Calculated properties

[transition-state theory on HSE06-D3(BJ)//r2SCAN+rVV10] hydroxylated (010) surface of β-Ga2O3 with terminal and bridging OH densities of 5.8 and 5.8 nm⁻², respectively, reaction O-SnMe3* + H2O → O-SnMe2(OH)* + CH4 (co-reactant's ligand exchange; following O-H* + SnMe4 → O-SnMe3* + CH4; the grafted Sn is bonded to one O of the surface), surface cell area 1.37 nm² (remark: r2SCAN+rVV10 missed its lab check on barriers): log10 of the rate of crossing the barrier in s⁻¹ (from the gas at 1 Torr, per free site, 100 °C) = -7.3, log10 of the rate of crossing the barrier in s⁻¹ (from the gas at 1 Torr, per free site, 200 °C) = -5.6, log10 of the rate of crossing the barrier in s⁻¹ (from the gas at 1 Torr, per free site, 300 °C) = -4.5, log10 of the rate of crossing the barrier in s⁻¹ (from the gas at 1 Torr, per free site, 400 °C) = -3.7, log10 of the rate constant of crossing the barrier in s⁻¹ (from the adsorbed state, 100 °C) = -6.0, log10 of the rate constant of crossing the barrier in s⁻¹ (from the adsorbed state, 200 °C) = -2.2
[transition-state theory on rev-vdW-DF2//r2SCAN+rVV10] hydroxylated wurtzite ZnO(10-10), with 3.0 terminal OH, 3.0 bridging OH and 3.0 H2O per nm², reaction O-H* + SiH2Cl2 → O-SiH2Cl* + HCl (first ligand exchange), 1.34 nm² cell (remark: r2SCAN+rVV10 missed its lab check on barriers; a higher saddle may lie on the way): log10 of the rate of crossing the barrier in s⁻¹ (from the gas at 1 Torr, per free site, 100 °C) = 1.8, log10 of the rate of crossing the barrier in s⁻¹ (from the gas at 1 Torr, per free site, 200 °C) = 1.7, log10 of the rate of crossing the barrier in s⁻¹ (from the gas at 1 Torr, per free site, 300 °C) = 1.6, log10 of the rate of crossing the barrier in s⁻¹ (from the gas at 1 Torr, per free site, 400 °C) = 1.6, log10 of the rate constant of crossing the barrier in s⁻¹ (from the adsorbed state, 100 °C) = 4.1, log10 of the rate constant of crossing the barrier in s⁻¹ (from the adsorbed state, 200 °C) = 6.1
[transition-state theory on RPBE//r2SCAN+rVV10] uncovered Co(0001) surface, reaction NH3 → NH2* + H* (dissociative adsorption), surface cell area 0.84 nm² (remark: r2SCAN+rVV10 missed its lab check on barriers): log10 of the rate of crossing the barrier in s⁻¹ (from the gas at 1 Torr, per free site, 200 °C) = -6.3, log10 of the rate of crossing the barrier in s⁻¹ (from the gas at 1 Torr, per free site, 300 °C) = -4.8, log10 of the rate of crossing the barrier in s⁻¹ (from the gas at 1 Torr, per free site, 400 °C) = -3.6, log10 of the rate constant of crossing the barrier in s⁻¹ (from the adsorbed state, 100 °C) = -3.4, log10 of the rate constant of crossing the barrier in s⁻¹ (from the adsorbed state, 200 °C) = -0.1, log10 of the rate constant of crossing the barrier in s⁻¹ (from the adsorbed state, 300 °C) = 2.1
[transition-state theory on RPBE//r2SCAN+rVV10] dimerized Si(100)-(2×1) with one terminal Si-Cl bond per dimer atom, etch step (*Si)2(*SiCl)CCl + HCl(g) → (*Si)2CHCl + *SiCl2 (HCl breaking the C-Si dimer bond; C in place of the reacting Si atom), 1.18 nm² supercell (remark: r2SCAN+rVV10 missed its lab check on barriers; a lower path may exist): log10 of the rate of crossing the barrier in s⁻¹ (from the gas at 1 Torr, per free site, 25 °C) = -36.3, log10 of the rate of crossing the barrier in s⁻¹ (from the gas at 1 Torr, per free site, 250 °C) = -19.3, log10 of the rate of crossing the barrier in s⁻¹ (from the gas at 1 Torr, per free site, 600 °C) = -10.2
[transition-state theory on rev-vdW-DF2//r2SCAN+rVV10] hydroxylated m-ZrO2(001) slab carrying 7.5 bridging OH groups per square nanometre, reaction O-TiCl3* + H2O → O-TiCl2(OH)* + HCl (co-reactant's ligand exchange; following O-H* + TiCl4 → O-TiCl3* + HCl; the grafted Ti is bonded to two O and one OH of the surface), 1.07 nm² surface cell (remark: r2SCAN+rVV10 missed its lab check on barriers; a lower path may exist; the barrier may be largely the molecule's release from another site): log10 of the rate of crossing the barrier in s⁻¹ (from the gas at 1 Torr, per free site, 200 °C) = -4.2, log10 of the rate of crossing the barrier in s⁻¹ (from the gas at 1 Torr, per free site, 300 °C) = -3.3, log10 of the rate of crossing the barrier in s⁻¹ (from the gas at 1 Torr, per free site, 400 °C) = -2.7, log10 of the rate constant of crossing the barrier in s⁻¹ (from the adsorbed state, 100 °C) = -8.5, log10 of the rate constant of crossing the barrier in s⁻¹ (from the adsorbed state, 200 °C) = -4.1, log10 of the rate constant of crossing the barrier in s⁻¹ (from the adsorbed state, 300 °C) = -1.2
[transition-state theory on rev-vdW-DF2//r2SCAN+rVV10] α-cristobalite SiO2(101) with a single-silanol surface concentration of 4.9 × 10¹⁴ cm⁻², reaction O-SiH2(NHtBu)* + NH3 → O-SiH(NH2)(NHtBu)* + H2 (co-reactant's ligand exchange; following O-H* + SiH2(NHtBu)2 → O-SiH2(NHtBu)* + tBuNH2; the grafted Si is bonded to one O of the surface), 1.63 nm² surface cell (remark: r2SCAN+rVV10 missed its lab check on barriers; a higher saddle may lie on the way): log10 of the rate of crossing the barrier in s⁻¹ (from the gas at 1 Torr, per free site, 100 °C) = -10.1, log10 of the rate of crossing the barrier in s⁻¹ (from the gas at 1 Torr, per free site, 200 °C) = -7.8, log10 of the rate of crossing the barrier in s⁻¹ (from the gas at 1 Torr, per free site, 300 °C) = -6.3, log10 of the rate of crossing the barrier in s⁻¹ (from the gas at 1 Torr, per free site, 400 °C) = -5.3, log10 of the rate constant of crossing the barrier in s⁻¹ (from the adsorbed state, 100 °C) = -7.5, log10 of the rate constant of crossing the barrier in s⁻¹ (from the adsorbed state, 200 °C) = -3.7
[transition-state theory on r2SCAN+rVV10] amorphous Si3N4 with 4.3 NH2 and 4.3 NH per nm², reaction N-H* + InMe3 → N-InMe2* + CH4 (first ligand exchange), 1.16 nm² surface cell (remark: this method missed its lab check on barriers; its edge-sharing tetrahedra may be unusually reactive; one patch of a glass that a learned potential made): log10 of the rate of crossing the barrier in s⁻¹ (from the gas at 1 Torr, per free site, 200 °C) = 2.1, log10 of the rate of crossing the barrier in s⁻¹ (from the gas at 1 Torr, per free site, 300 °C) = 1.8, log10 of the rate of crossing the barrier in s⁻¹ (from the gas at 1 Torr, per free site, 400 °C) = 1.6, log10 of the rate constant of crossing the barrier in s⁻¹ (from the adsorbed state, 100 °C) = -0.8, log10 of the rate constant of crossing the barrier in s⁻¹ (from the adsorbed state, 200 °C) = 2.2, log10 of the rate constant of crossing the barrier in s⁻¹ (from the adsorbed state, 300 °C) = 4.1
[transition-state theory on rev-vdW-DF2//r2SCAN+rVV10] Si0.5Ge0.5(100)-(2×1), with one H on each dimer atom, etch step H2O2(g) → H2O (near the surface, with no covalent bond to it) + O (on a further Si and a further Si), with the surface's Si-Si parted (the first reaction of H2O2 near the Si-Ge back bond of (*Ge)2(*GeH)SiH), near the site: one Ge that starts bonded to Si at 2.39, Si at 2.40, Si at 2.44 and Ge at 2.45 Å, 1.22 nm² cell (remark: r2SCAN+rVV10 missed its lab check on barriers; another bond may react more easily; one random arrangement of the alloy): log10 of the rate of crossing the barrier in s⁻¹ (from the gas at 1 Torr, per free site, 25 °C) = -2.8, log10 of the rate of crossing the barrier in s⁻¹ (from the gas at 1 Torr, per free site, 250 °C) = -0.8, log10 of the rate of crossing the barrier in s⁻¹ (from the gas at 1 Torr, per free site, 600 °C) = 0.6, log10 of the rate constant of crossing the barrier in s⁻¹ (from the adsorbed state, 25 °C) = 2.9, log10 of the rate constant of crossing the barrier in s⁻¹ (from the adsorbed state, 250 °C) = 6.5, log10 of the rate constant of crossing the barrier in s⁻¹ (from the adsorbed state, 600 °C) = 8.5
[transition-state theory on r2SCAN+rVV10] fluorinated alpha-Al2O3(0001), 10.2 F/nm², ligand transfer F* + BCl3 → Cl* + BFCl2, which hands Cl to a top Al atom (originally bonded to 2 O and 2 F; already with 1 Cl in place of as many F), surface unit cell of 1.37 nm² (remark: this method missed its lab check on barriers; a lower path may exist; the saddle may be that of another motion; the starting surface has a lower form): log10 of the rate of crossing the barrier in s⁻¹ (from the gas at 1 Torr, per free site, 150 °C) = -23.7, log10 of the rate of crossing the barrier in s⁻¹ (from the gas at 1 Torr, per free site, 250 °C) = -19.1, log10 of the rate of crossing the barrier in s⁻¹ (from the gas at 1 Torr, per free site, 350 °C) = -15.9, log10 of the rate constant of crossing the barrier in s⁻¹ (from the adsorbed state, 150 °C) = -16.9, log10 of the rate constant of crossing the barrier in s⁻¹ (from the adsorbed state, 250 °C) = -11.3, log10 of the rate constant of crossing the barrier in s⁻¹ (from the adsorbed state, 350 °C) = -7.5
[transition-state theory on HSE06-D3(BJ)//r2SCAN+rVV10] Ge(110), with one H on each top Ge atom, etch step (*Ge)(*GeH)2Ge(NH2) + HF(g) → (*Ge)(*GeH)GeF(NH2) + *GeH2 (HF breaking the Ge-Ge chain bond), 1.36 nm² cell (remark: r2SCAN+rVV10 missed its lab check on barriers): log10 of the rate of crossing the barrier in s⁻¹ (from the gas at 1 Torr, per free site, 25 °C) = -28.5, log10 of the rate of crossing the barrier in s⁻¹ (from the gas at 1 Torr, per free site, 250 °C) = -15.2, log10 of the rate of crossing the barrier in s⁻¹ (from the gas at 1 Torr, per free site, 600 °C) = -8.0, log10 of the rate constant of crossing the barrier in s⁻¹ (from the adsorbed state, 25 °C) = -27.6, log10 of the rate constant of crossing the barrier in s⁻¹ (from the adsorbed state, 250 °C) = -10.4, log10 of the rate constant of crossing the barrier in s⁻¹ (from the adsorbed state, 600 °C) = -1.1
[transition-state theory on RPBE//r2SCAN+rVV10] clean MgO(100) surface, etch step CCl4(g) → CCl3 (on 2 Mg) + Cl (on 2 Mg), where the CCl3 is held only through its Cl, with no bond from its C to the surface (CCl4 breaking its C-Cl bond), 1.41 nm² supercell (remark: not checked against measurements; the saddle may be that of another motion): log10 of the rate of crossing the barrier in s⁻¹ (from the gas at 1 Torr, per free site, 25 °C) = -27.1, log10 of the rate of crossing the barrier in s⁻¹ (from the gas at 1 Torr, per free site, 250 °C) = -13.7, log10 of the rate of crossing the barrier in s⁻¹ (from the gas at 1 Torr, per free site, 600 °C) = -6.4
[transition-state theory on HSE06-D3(BJ)//r2SCAN+rVV10] hydroxylated monoclinic HfO2(-111), with 2.3 terminal OH and 2.3 bridging OH per nm², reaction O-H* + InMe3 → O-InMe2* + CH4 (first ligand exchange), 1.31 nm² cell (remark: r2SCAN+rVV10 missed its lab check on barriers): log10 of the rate of crossing the barrier in s⁻¹ (from the gas at 1 Torr, per free site, 400 °C) = 4.1, log10 of the rate constant of crossing the barrier in s⁻¹ (from the adsorbed state, 100 °C) = 4.6, log10 of the rate constant of crossing the barrier in s⁻¹ (from the adsorbed state, 200 °C) = 6.4, log10 of the rate constant of crossing the barrier in s⁻¹ (from the adsorbed state, 300 °C) = 7.6, log10 of the rate constant of crossing the barrier in s⁻¹ (from the adsorbed state, 400 °C) = 8.5
[transition-state theory on HSE06-D3(BJ)//r2SCAN+rVV10] bare AlAs (110) surface, reaction Sb(CH3)3(g) → Sb(CH3)2* + CH3* (dissociative adsorption; Sb(CH3)2 goes to the As atom and CH3 to the Al atom) at two bonded surface atoms (bare Al and bare As), 1.36 nm² surface cell (remark: r2SCAN+rVV10 missed its lab check on barriers; a higher saddle may lie on the way): log10 of the rate of crossing the barrier in s⁻¹ (from the gas at 1 Torr, per free site, 400 °C) = -0.4, log10 of the rate of crossing the barrier in s⁻¹ (from the gas at 1 Torr, per free site, 550 °C) = -0.1, log10 of the rate of crossing the barrier in s⁻¹ (from the gas at 1 Torr, per free site, 700 °C) = 0.2, log10 of the rate constant of crossing the barrier in s⁻¹ (from the adsorbed state, 400 °C) = 0.8, log10 of the rate constant of crossing the barrier in s⁻¹ (from the adsorbed state, 550 °C) = 3.1, log10 of the rate constant of crossing the barrier in s⁻¹ (from the adsorbed state, 700 °C) = 4.7